Simulation summary

MACE-MPA-0 (machine-learned potential) run on ReMoSe₄ (No. 11) (remark: doubtful: it includes the strain energy of another functional's geometry) finished: E_form = -0.43 eV/atom
optB88-vdW run on SrPt2As2 (P4/nmm) finished: E_form = -0.76 eV/atom
DFT (PBEsol) run on Ga₃In₃P₂As₄ (No. 8) finished: E_form = -0.24 eV/atom
optB86b-vdW run on Ge3SiO8 (P2/m) (remark: doubtful: it includes the strain energy of another functional's geometry) finished: E_form = -2.05 eV/atom
DFT (PBEsol) run on VTaSe₅ (No. 6) finished: E_form = -0.36 eV/atom
DFT (PBEsol) run on PbCs₂BrI₅ (No. 107) finished: E_form = -1.09 eV/atom
vdW-DF-cx run on Al₄ZnCdO₈ (No. 216) finished: E_form = -2.70 eV/atom
LDA+SOC run on cubic germanium telluride (No. 225) finished: E_form = -0.08 eV/atom; vs experiment: GeTe (R3m): formation enthalpy -0.169 eV/atom (298 K)
DFT (PBEsol) run on PbGeSeS₃ (No. 1) finished: E_form = -0.15 eV/atom
DFT (PBE) run on Ga₃AlAg₄O₈ (No. 164) finished: E_form = -1.42 eV/atom
SevenNet-l3i5 (machine-learned potential) run on Al₄BaSi₃ (No. 123) finished: E_form = -0.16 eV/atom
PBE+D3 run on Zn₃Cd₂Se₃Te₂ (No. 160) (remark: doubtful: it includes the strain energy of another functional's geometry) finished: E_form = -0.52 eV/atom
DFT (PBEsol) run on Ti₂CaGeO₆ (No. 225) finished: E_form = -2.66 eV/atom
PET-OMat-S (machine-learned potential) run on Ag₂LiNaSe₂ (No. 99) finished: E_form = -0.62 eV/atom
PBE+D3(BJ) run on InSbSTe₂ (No. 160) finished: E_form = -0.22 eV/atom
DFT-LDA run on VWMoS6, sheet finished: E_form = -1.02 eV/atom